TPSS predicts that ordered CdBr1.5I0.5 (space group P-6m2) has a theoretical min. direct gap of 0.447 eV.
DFT-PBEsol predicts that In2NBr (space group R3m) (at 2 GPa) has a relative volume change of -5.874 %.
optB88-vdW gives Ag5CuSn2 (space group Pmm2) (+6.75% shear strain between [010] and [100]) a theoretical band gap of 0.00 eV.
DFT-PBE predicts that InTe (space group I4/mcm) has a wavenumber of the lowest-lying optical phonon at the Brillouin zone centre (negative if imaginary) of -73.28 1/cm.